Calculated properties

Crystal; Symmetry; Case; Functional; Remark; Mean atomic volume [A^3/atom]
NbO6Sr2Ti; P4/mmm; -; RPBE; -; 13.1
Ge5N8Si; F-43m; -3% equibiaxial strain in (001); PET-OMat-S (machine-learned potential); -; 9.6
AgAuCu2; P3m1; -2.4% equibiaxial strain in (10-10); PET-MAD-S 1.6 (machine-learned potential); -; 14.5
HfO6Sr2Zr; P4/mmm; -; MACE-MPA-0 (machine-learned potential); -; 14.5
SnSi3Ge4; Amm2; -; DFT-LDA; -; 22.7
N2NbTa; Cm; -2% equibiaxial strain in (010); PET-OMat-S (machine-learned potential); -; 13.0
Al12As8PSb3; Cm; -; GFN1-xTB (tight binding); -; 22.4
N3Nb2Ta; P-3m1; at 5 gigapascals; MACE-MPA-0 (machine-learned potential); doubtful: it relaxed to a cell whose proportions differ from the given one's by over 8%; 10.9
HfO6Pb2Ti; I4mm; at 2.5 gigapascals; CHGNet 0.3.0 (machine-learned potential); -; 13.4
CoNi2PtSi4; Pm; -; DFT (PBEsol); -; 12.5
AlTiGeN; P-6m2; at 3 GPa; DFT-LDA; -; 14.6
Co7Fe8Ni; P4/mmm; +2% equibiaxial strain in (001); MACE-MPA-0 (machine-learned potential); -; 11.9
Ru3Rh; Pm-3m; -; DFT-LDA; -; 13.2
Cd2ZnN2; I4/mmm; -; PET-OMAD-S (machine-learned potential); -; 14.4
AlO4Ti2; Fd-3m; at 9 gigapascals; PET-OMat-S (machine-learned potential); -; 10.0
Mg3O5Zn2; R-3m; -; rigid-ion Morse (force field); -; 9.3